Compound, System, Functional, "Shortest C–Cu distance between the molecule and the surface (C in the molecule, Cu in the surface) [Å]", Shortest distance from the molecule's Al to an inhibitor's O [Å], Height of the precursor's Al relative to the undisturbed layer's topmost non-H atom [Å], Q_Bader(adsorbate) [e]
bare Cu(111), "isopropoxodimethylaluminium adsorbed on a full inhibitor layer of acetic acid (bound by AcOH → C2H3O2* + ½ H2; 6.7 per nm²), less one molecule per cell,, 1.48 nm² cell", r2SCAN+rVV10, 2.33, 1.83, 0.1, 0.21